the gas-phase reaction SiH2(NHtBu)2 + H2O → SiH2(NHtBu)(OH) + tBuNH2 was studied in transition-state theory on ωB97M-V//PBE0-D3(BJ) (remark: not checked against measurements; the barrier from the reactants' complex may be much higher), where its decadic logarithm of the rate per molecule (s⁻¹) at T = 200 °C with 100 Pa of the co-reactant equals -6.4, its decadic logarithm of the rate per molecule (s⁻¹) at T = 300 °C with 100 Pa of the co-reactant equals -4.9 and its decadic logarithm of the rate per molecule (s⁻¹) at T = 400 °C with 100 Pa of the co-reactant equals -3.9.